1. Si at the Σ7 (321)[1̄11] STGB of bcc W, W substitutional site, 0.6 Å off the boundary plane, 1 solute/0.94 nm²: DFT (r2SCAN) (remark: this method missed its lab check) segregation energy from a substitutional site in bulk W (negative if bound) -1.26 eV